Computed values

TeSe₂ (space group #5), 2D form, 3L
functional: r2SCAN+D3(BJ)+SOC
calculated bandgap: 1.19 eV